| compound | symmetry | case | functional | computed band gap [eV] |
|---|---|---|---|---|
| Mo2CoS4 | C2/m | (001) surface, 10.8 Å film | PBE | 0.00 |